| formula | system | theory | d_min(Pt–Te), q = +1 [Å] | Pt off-site displacement, q = +1 [Å] |
|---|---|---|---|---|
| α-arsenic tritelluride | As-site Pt, on the 4i site with 6 Te neighbours at a mean 2.87 Å | r²SCAN+rVV10 | 2.66 | 0.13 |